LaCo5Ge3 in Cmcm, compare: mixture / LDA / DFT-LDA bandgap E_g 0.00 eV
PtSbTe in P213, compare: mixture / LDA / DFT-LDA bandgap E_g 0.00 eV
MgHfPd in P4/nmm, compare: mixture / LDA / DFT-LDA bandgap E_g 0.00 eV